TaTi3Si4 [Pmmm], +1.6% biaxial strain in the (001) plane, other dimensions held by PBE -> density of states within about 0.2 eV of the Fermi level 0.642 states/eV per atom, energy relative to the unstrained cell 5.599 meV/atom, mean in-plane stress, positive in tension 4.235 GPa
InPbS₂ [P4/mmm] by revPBE+D3(BJ) -> density of states within about 0.2 eV of the Fermi level 0.291 states/eV per atom, mean Fermi velocity 6.263 10⁵ m/s